Calculated properties

[DFT (PBEsol)] Tl2Cu2HfS4 in C2/m: enthalpy of formation = -0.79 eV per atom
[DFT (PBEsol)] Mn4CoNiAl2 in P-4m2 (remark: doubtful): average volume per atom = 11.4 Å³ per atom
[HSE06 hybrid DFT] Au3Sb2, (0001) film, t ≈ 8 Å, outermost Au atoms replaced with Ni: calculated E_gap = 0.00 eV
[r2SCAN meta-GGA] SrCaGe in P4/nmm, (1 0 0) slab, t_film = 17.1 Å: specific surface energy = 0.68 J/m²
[HISS] Pb3CdSSe3 in Cm, (0 1 0) slab, t_film = 6.3 Å (remark: doubtful: it includes the strain energy of another functional's geometry): specific surface energy = 0.41 J/m²
[DFT-LDA] CoNi3 in Imm2, (1 0 0) slab, t_film = 7.3 Å: mean density of states in a window of roughly ±0.2 eV centred on E_F = 1.523 states/eV per atom, spin polarisation near the Fermi level = -84.86 %, largest atomic spin magnetic moment = 1.927 Bohr magnetons
[GAM] CsInBr3 in R-3, (10-10) slab, t_film = 9.4 Å (remark: doubtful: it includes the strain energy of another functional's geometry): specific surface energy = 0.11 J/m²
[r²SCAN+D3(BJ)-ATM+SOC] NbW3S5Te3 in P3m1, nitrogen dopant on a sulfur site (site 3 of 5), 1 out of 15 (remark: doubtful): mean density of states in a window of roughly ±0.4 eV centred on E_F = 0.359 states/eV per atom
[r2SCAN meta-GGA] BaLa4 in I4/mmm: a = 3.817 Å, lattice constant c = 28.09 Å
[PBEsol+DMFT] Ta5Fe in C2/m: calculated E_gap = 0.00 eV
[DFT-LDA] C15 ZrMo2 in Fd-3m, W substituting for Mo, 25% W: mean density of states in a window of roughly ±0.4 eV centred on E_F = 0.614 states/eV per atom
[rev-vdW-DF2] ordered Hf0.25Zr0.75Se2 in R-3m, sheet, 3-layer-thick film: E_vac − E_CBM = 5.43 eV